Simulation summary

YTl2RbCl6 (R3, #146)
functional: r2SCAN+rVV10
electron DOS mass mde: 2.9 m_0
conduction band effective density of states Nc at 300 K: 1.2e+20 per cm³
energy separation to the next conduction band: 0.23 eV
hole eff. mass: 4.5 m_0
hole density-of-states effective mass: 4.6 m_0
NV (300 K): 2.5e+20 per cm³

Pt3Zn2O8 (C2/m, #12)
functional: r²SCAN
electron DOS mass mde: 2.4 m_0
conduction band effective density of states Nc at 300 K: 9.4e+19 per cm³
energy separation to the next conduction band: 0.67 eV
hole eff. mass: 1.7 m_0
hole density-of-states effective mass: 1.9 m_0
NV (300 K): 6.7e+19 per cm³

Li2Fe2Mo3O12 (Pbcn)
functional: r2SCAN+U
electron DOS mass mde: 11 m_0
conduction band effective density of states Nc at 300 K: 8.6e+20 per cm³
energy of the next same-spin conduction band above the lowest conduction band: 0.00 eV
hole density-of-states effective mass: 23 m_0
NV (300 K): 2.8e+21 per cm³
splitting between the top valence band and the next same-spin band: 0.00 eV

Hg3GeS2F6 (P-3m1, #164)
functional: r2SCAN+rVV10
electron DOS mass mde: 0.65 m_0
conduction band effective density of states Nc at 300 K: 1.3e+19 per cm³
energy separation to the next conduction band: 1.88 eV
hole eff. mass: 3.0 m_0
hole density-of-states effective mass: 8.1 m_0
NV (300 K): 5.8e+20 per cm³

Li2Ba4Cd3P6 (Cmcm)
functional: r2SCAN+rVV10
electron DOS mass mde: 1.0 m_0
conduction band effective density of states Nc at 300 K: 2.6e+19 per cm³
energy separation to the next conduction band: 0.01 eV
hole eff. mass: 0.60 m_0
hole density-of-states effective mass: 1.2 m_0
NV (300 K): 3.5e+19 per cm³

Mn3O4F2 (C2/m, #12)
functional: r2SCAN+U
electron DOS mass mde: 1.5 m_0
conduction band effective density of states Nc at 300 K: 4.5e+19 per cm³
energy of the next same-spin conduction band above the lowest conduction band: 0.48 eV
opposite-spin CB edge relative to the overall CB minimum: 1.45 eV
hole eff. mass: 3.5 m_0
hole density-of-states effective mass: 5.1 m_0

K2Ac2Ti3O10 (I4/mmm)
functional: r²SCAN
electron DOS mass mde: 1.2 m_0
conduction band effective density of states Nc at 300 K: 3.3e+19 per cm³
energy separation to the next conduction band: 0.57 eV
hole eff. mass: 2.7 m_0
hole density-of-states effective mass: 7.3 m_0
NV (300 K): 4.9e+20 per cm³

V2InK3Cl9 (P-3m1, #164)
functional: r2SCAN+U+rVV10
electron DOS mass mde: 6.7 m_0
conduction band effective density of states Nc at 300 K: 4.3e+20 per cm³
energy of the next same-spin conduction band above the lowest conduction band: 1.86 eV
hole eff. mass: 4.8 m_0
hole density-of-states effective mass: 8.1 m_0
NV (300 K): 5.8e+20 per cm³